(SOCl2)2(Cl2) (space group P-1) by r2SCAN+D4 -> volume 26 Å³/atom
PRbSZn2 (space group I4mm, #107) by r²SCAN -> volume 23 Å³/atom